Calculated properties

ordered ZnSiSb0.5As1.5 (#5), substitutional Al on the Si site by a hydrogen-like model (on r2SCAN's band mass) (remark: a hydrogen-like estimate) => defect's acceptor level, above the valence-band top 0.02 eV, defect's deepest level, from the nearer band edge 0.02 eV
ScTaC (#156) by r2SCAN+rVV10 => density 8.71 g/cm³, energy above competing phases 109 meV/atom, cohesive energy 7.30 eV/atom, states at Fermi level 0.54 per eV per atom